Task: estimate the MACE-MPA-0 (machine-learned potential) result for SrTiRu2Si2 (space group P4mm).
Answer: shear modulus (Hill average) 27.82 GPa, Young's modulus (Hill average) 73.64 GPa, elastic constant C11 163.7 GPa, elastic constant C12 71.12 GPa, elastic constant C13 48.73 GPa and elastic constant C33 60.22 GPa

Q: What does PET-OMAD-S (machine-learned potential) give for TiSiC2 (space group P63mc)?
A: The shear modulus (Hill average) is 78.54 GPa, the Young's modulus (Hill average) is 205.6 GPa, the elastic constant C11 is 318.6 GPa, the elastic constant C12 is 114.1 GPa, the elastic constant C13 is 103.3 GPa and the elastic constant C33 is 336.8 GPa.

Q: What does PET-OMAD-S (machine-learned potential) give for rock salt GaAs (space group Fm-3m)?
A: The shear modulus (Hill average) is 24.22 GPa, the Young's modulus (Hill average) is 65.70 GPa and the energy relative to the zinc blende structure is 263.6 meV/atom.
Experiment gives GaAs (F-43m) a shear modulus of 48.7 GPa and a Young's modulus of 119 GPa (single crystal).

Q: What does PET-OMAD-S (machine-learned potential) give for ordered Zr0.5Ti0.5TaSi2 (space group Pmm2) (remark: doubtful: it relaxed to a cell whose proportions differ from the given one's by over 8%)?
A: The shear modulus (Hill average) is 59.28 GPa, the Young's modulus (Hill average) is 156.7 GPa, the Poisson's ratio (Hill average) is 0.322, the longitudinal speed of sound in a polycrystal is 5.318 km/s, the transverse speed of sound in a polycrystal is 2.725 km/s and the elastic Debye temperature is 361.1 K.

Task: estimate the GGA-PBEsol result for ordered Ga0.5Al0.5P0.5Sb0.5 (space group P3m1).
Answer: shear modulus (Hill average) 33.03 GPa, Young's modulus (Hill average) 84.18 GPa, elastic constant C11 105.3 GPa, elastic constant C12 42.02 GPa, elastic constant C13 30.94 GPa and elastic constant C33 143.1 GPa

Task: estimate the PET-OMat-S (machine-learned potential) result for TiTaHfAl9 (space group Fmm2).
Answer: shear modulus (Hill average) 84.48 GPa, Young's modulus (Hill average) 203.2 GPa, Poisson's ratio (Hill average) 0.203, longitudinal speed of sound in a polycrystal 6.418 km/s, transverse speed of sound in a polycrystal 3.918 km/s and elastic Debye temperature 507.6 K

Task: estimate the MACE-MPA-0 (machine-learned potential) result for ordered Ge0.5Si0.5O2 (space group P-421m).
Answer: shear modulus (Hill average) 166.2 GPa, Young's modulus (Hill average) 406.3 GPa, elastic constant C11 341.9 GPa, elastic constant C12 157.2 GPa, elastic constant C13 167.8 GPa and elastic constant C33 591.7 GPa

Task: estimate the GGA-PBE result for Sr4As2O (space group I4/mmm).
Answer: shear modulus (Hill average) 32.12 GPa, Young's modulus (Hill average) 78.38 GPa, elastic constant C11 102.2 GPa, elastic constant C12 17.17 GPa and elastic constant C13 23.48 GPa

Q: What does PET-OMAD-S (machine-learned potential) give for ordered HgSe0.5Te0.5 (space group P-4m2)?
A: The shear modulus (Hill average) is 12.46 GPa, the Young's modulus (Hill average) is 34.23 GPa, the elastic constant C11 is 69.54 GPa, the elastic constant C12 is 26.58 GPa, the elastic constant C13 is 39.87 GPa and the elastic constant C33 is 54.14 GPa.

Q: What does PET-OMat-S (machine-learned potential) give for LaAu3GaAl (space group P2/m)?
A: The shear modulus (Hill average) is 35.57 GPa, the Young's modulus (Hill average) is 95.09 GPa, the Poisson's ratio (Hill average) is 0.337, the longitudinal speed of sound in a polycrystal is 3.575 km/s, the transverse speed of sound in a polycrystal is 1.775 km/s and the elastic Debye temperature is 217.6 K.

Task: estimate the Stillinger-Weber (force field) result for ordered CdSe0.2Te0.8 (space group R3m).
Answer: shear modulus (Hill average) 21.52 GPa, Young's modulus (Hill average) 55.63 GPa, elastic constant C11 75.50 GPa, elastic constant C12 30.56 GPa, elastic constant C13 27.70 GPa and elastic constant C33 78.59 GPa

Q: What does r2SCAN+D3(BJ) give for LiHgP (space group F-43m) (remark: doubtful)?
A: The shear modulus (Hill average) is 36.13 GPa, the Young's modulus (Hill average) is 90.74 GPa, the elastic constant C11 is 100.6 GPa, the elastic constant C12 is 42.61 GPa, the elastic constant C44 is 41.85 GPa and the Poisson's ratio (Hill average) is 0.256.